First-principles data

At the PBEsol level, the (100) surface of CoNi2Si6 (space group I4/mmm) (7.6 Å film) shows a work function φ of 4.95 eV.

According to PW91, Sb substituting for P (site 2 of 4) in InGa3P4 (space group R3m) (1 in 16) (remark: doubtful: it includes the strain energy of another functional's geometry) has an energy of substitution of 0.82 eV.

According to PBEsol, the (111) surface of W3Ag (space group Pm-3m) (9.2 Å slab) has a work function φ of 5.19 eV.

According to PBE, a neutral W vacancy in tetragonal WSi2 (space group I4/mmm) (under -0.5% of biaxial strain in the (001) plane, 27-atom cell, W-rich) (remark: doubtful: it includes the strain energy of another functional's geometry) has a formation energy E_f of 3.02 eV.

At the PBE level, ordered In0.5Al0.5P0.5Sb0.5 (space group Pm) shows an average bond length from P to its 4 closest atoms of 2.542 Å.

At the PBEsol level, the (100) surface of LaNi2Ge2 (space group I4/mmm) (8.3 Å slab) shows a mean nearest-neighbour distance of 2.450 Å, a separation of the film's two opposite outermost atomic planes of 6.591 Å and a separation of the closest pair of atoms of 2.313 Å.

According to SCAN, a germanium substitutional on gallium in Ga2AlAs3 (space group Imm2) (substituted fraction x = 1/10) has a calculated max. energy gap near EF of 0.960 eV and a calculated HOMO-LUMO energy gap ΔEHL of 0.000 eV.

At the PBE+D4 level, a (11-20)-oriented film of ordered AlP0.25As0.5Sb0.25 (around 8 Å in thickness, indices relative to the ordered structure's axes, outermost Sb exchanged for N) shows an ionization potential (IP) of 5.26 eV.

According to optB86b-vdW, Zr6CN5 (space group C2/m) has an electronic DOS in a window of about ±0.4 eV centered on the Fermi energy of 0.300 states/eV per atom.

According to PBEsol, the (110) surface of rutile-type silicon(IV) oxide (5.9 Å slab) has a mean nearest-neighbour distance of 1.709 Å, a separation of the film's two opposite outermost atomic planes of 5.538 Å and a separation of the closest pair of atoms of 1.672 Å.

At the PBE+D3(BJ) level, a cadmium substitutional on indium in ordered In0.25Ga0.75Se0.75S0.25 (space group P3m1) (+2% biaxial strain in the (0001) plane (indexed on the ordered cell), 1 in 4) shows an energy of substitution of 0.90 eV.

At the LDA level, the (110) surface of γ-titanium monoaluminide (6.0 Å slab) shows a work function φ of 4.11 eV.

At the MACE-MPA-0 (machine-learned potential) level, FeCo6 (space group R-3m) shows a softest optical mode frequency at q = 0 (negative if unstable) of 54.43 cm-1.

According to PBE, Al substituting for Hf (site 2 of 2) in SnHf2SiO8 (space group Pmmm) (1 in 6) has an a-axis lattice constant of 3.085 Å, a b of 6.617 Å, a length of lattice vector c of 6.682 Å, an average distance from the dopant site to its 6 nearest neighbors of 2.019 Å and a relative change in volume per atom of -2.205 %.

At the PBEsol level, Al3InGa2P3As3 (space group Cm) (remark: doubtful) shows a total (electronic + ionic) dielectric constant of 12.6.

According to r2SCAN, neutral antisite aluminum on the gallium sublattice (site 2 of 3) in ordered In0.2Ga0.6Al0.2As (space group Cm) (30 atoms per supercell, pure elements as reference) (remark: doubtful: it includes the strain energy of another functional's geometry) has a formation energy E_f of -0.34 eV.